DFT results

PBEsol run on single aluminum atom on the (100) face of molybdenum finished: shortest distance to an Mo atom at the most stable adsorption site = 2.65 Å, adatom z coordinate at its ground-state site, with the clean surface's topmost atom at z = 0 = 1.37 Å, net atomic charge from Bader analysis at the most stable site = 0.49 e, abs(μ_spin) on the adatom (Hirshfeld, lowest site) = 0.00 μB
rev-vdW-DF2 run on one hydrogen atom adsorbed on the bare (001) face of β-phase Mo2N finished: shortest distance to an Mo atom at the most stable adsorption site = 2.11 Å, adatom z coordinate at its ground-state site, with the clean surface's topmost atom at z = 0 = 0.01 Å, net atomic charge from Bader analysis at the most stable site = -0.43 e, abs(μ_spin) on the adatom (Hirshfeld, lowest site) = 0.00 μB
r²SCAN+rVV10 run on single adatom of Cu on the Ta(110) substrate capped with one pseudomorphic Mo layer (remark: the added element's arrangement is assumed) finished: nearest Mo neighbor distance in the transition-state geometry of the most favorable hop = 2.47 Å, adatom height at the transition state of the easiest hop, relative to the clean surface's outermost atom = 1.87 Å, Bader charge at the saddle point for the most favorable hop = -0.30 e, magnitude of the adatom's Hirshfeld spin moment at the transition state of the lowest-barrier hop = 0.00 μB